First-principles data

Formula & Space group & Functional & Result \\
\hline
Al$_{2}$Ge$_{2}$O$_{7}$ & C2/m & r²SCAN & electron DOS effective mass 0.37 m_0; N$_{c}$ at 300 K 5.6e+18 per cm³; gap to the next-higher conduction band 3.61 eV; effective mass of holes 2.7 m_0; valence-band density-of-states effective mass 5.5 m_0; effective valence band density of states (300 K) 3.3e+20 per cm³ \\
Br$_{4}$Cl$_{2}$K$_{2}$Mn & I4/mmm & r2SCAN+U+rVV10 & electron DOS effective mass 0.86 m_0; N$_{c}$ at 300 K 2e+19 per cm³; gap to the next-higher conduction band in the same spin channel 0.30 eV; effective mass of holes 1.0 m_0; valence-band density-of-states effective mass 2.2 m_0; effective valence band density of states (300 K) 8.2e+19 per cm³ \\
LiO$_{4}$ScTi & Imma & r²SCAN & electron DOS effective mass 1.2 m_0; N$_{c}$ at 300 K 3.2e+19 per cm³; gap to the next-higher conduction band 0.14 eV; effective mass of holes 2.2 m_0; valence-band density-of-states effective mass 3.1 m_0; effective valence band density of states (300 K) 1.3e+20 per cm³ \\
CuOSSc & P222$_{1}$ & r²SCAN & electron DOS effective mass 1.5 m_0; N$_{c}$ at 300 K 4.6e+19 per cm³; gap to the next-higher conduction band 0.10 eV; effective mass of holes 1.8 m_0; valence-band density-of-states effective mass 3.7 m_0; effective valence band density of states (300 K) 1.8e+20 per cm³ \\
C$_{2}$HAg$_{2}$ClN$_{2}$S$_{2}$ & P2$_{1}$/c & r2SCAN+rVV10 & electron DOS effective mass 8.5 m_0; N$_{c}$ at 300 K 6.2e+20 per cm³; gap to the next-higher conduction band 0.00 eV; effective mass of holes 3.1 m_0; valence-band density-of-states effective mass 3.3 m_0; effective valence band density of states (300 K) 1.5e+20 per cm³ \\
As$_{2}$CdMg$_{2}$ & P3m1 & r²SCAN & electron DOS effective mass 0.73 m_0; N$_{c}$ at 300 K 1.5e+19 per cm³; gap to the next-higher conduction band 0.92 eV; effective mass of holes 0.42 m_0; valence-band density-of-states effective mass 1.0 m_0; effective valence band density of states (300 K) 2.7e+19 per cm³ \\
C$_{13}$H$_{14}$N$_{4}$S & Pc & r2SCAN+rVV10 & electron DOS effective mass 15 m_0; N$_{c}$ at 300 K 1.5e+21 per cm³; gap to the next-higher conduction band 0.00 eV; valence-band density-of-states effective mass 23 m_0; effective valence band density of states (300 K) 2.7e+21 per cm³; splitting of the top two valence bands 0.00 eV \\
Br$_{6}$CsHPu & P1 & r2SCAN+rVV10 & electron DOS effective mass 13 m_0; N$_{c}$ at 300 K 1.2e+21 per cm³; gap to the next-higher conduction band in the same spin channel 0.22 eV; effective mass of holes 5.5 m_0; valence-band density-of-states effective mass 4.7 m_0; effective valence band density of states (300 K) 2.6e+20 per cm³ \\
C$_{14}$H$_{18}$N$_{3}$OP & Cmc2$_{1}$ & r2SCAN+rVV10 & electron DOS effective mass 1.4 m_0; N$_{c}$ at 300 K 4e+19 per cm³; gap to the next-higher conduction band 0.18 eV; effective mass of holes 11 m_0; valence-band density-of-states effective mass 13 m_0; effective valence band density of states (300 K) 1.1e+21 per cm³ \\
Ba$_{2}$La$_{3}$Cu$_{2}$CmO$_{10}$ & Amm2 & r²SCAN & electron DOS effective mass 7.1 m_0; N$_{c}$ at 300 K 4.8e+20 per cm³; gap to the next-higher conduction band in the same spin channel 0.09 eV; opposite-spin CB edge relative to the overall CB minimum 1.03 eV; effective mass of holes 6.9 m_0; valence-band density-of-states effective mass 3.4 m_0 \\
Au$_{2}$Cs$_{2}$Te$_{4}$Ti & C222 & r2SCAN+rVV10 & electron DOS effective mass 0.74 m_0; N$_{c}$ at 300 K 1.6e+19 per cm³; gap to the next-higher conduction band 0.53 eV; effective mass of holes 0.54 m_0; valence-band density-of-states effective mass 1.6 m_0; effective valence band density of states (300 K) 5e+19 per cm³ \\
O$_{8}$S$_{2}$Sn & C2/m & r2SCAN+rVV10 & electron DOS effective mass 0.84 m_0; N$_{c}$ at 300 K 1.9e+19 per cm³; gap to the next-higher conduction band 3.93 eV; effective mass of holes 11 m_0; valence-band density-of-states effective mass 21 m_0; effective valence band density of states (300 K) 2.5e+21 per cm³ \\